First-principles data

Calculations on Nb substituting for Mo (site 1 of 4) in Mo3RuN4 (space group P-6m2) (16.7% Nb) with r²SCAN+D3(BJ) (remark: doubtful: a reported test of magnetic order or of stability may not show what is said of it) yield a N(E) within ~0.4 eV of E_F of 0.503 states/eV per atom. Calculations on Rh₆MoGe (space group #123) with optB86b-vdW yield a N(E) within ~0.4 eV of E_F of 0.720 states/eV per atom. With BEEF-vdW, we obtain for Hf2Mo3Si (space group P63/mmc) a N(E) within ~0.4 eV of E_F of 0.720 states/eV per atom. With HSE06 hybrid DFT, we obtain for the Va_In⁰ defect (4-fold site) in SnGeIn₄Se₈ (space group #160) (28-atom cell) a N(E) within ~0.4 eV of E_F of 0.077 states/eV per atom.